compound & space group & case & theory & superconducting temperature by isotropic Eliashberg theory [K] \\
\hline
BaNiGe & Pnma & - & isotropic Eliashberg theory in r2SCAN & 1.0 \\
scandium zirconium nitride Sc3ZrN4 & Pm-3m, #221 & spin-orbit: if heavy & isotropic Eliashberg theory in r2SCAN & 0.0 \\
magnesium titanium nitride Mg2TiN2 & P-3m1, #164 & - & isotropic Eliashberg theory in r2SCAN & 0.3 \\
Sr3Ga3Al & C2/m & - & isotropic Eliashberg theory in r2SCAN & 0.5 \\
molybdenum silicide Mo2Si & I4/mcm, #140 & - & isotropic Eliashberg theory in r2SCAN & 5.1 \\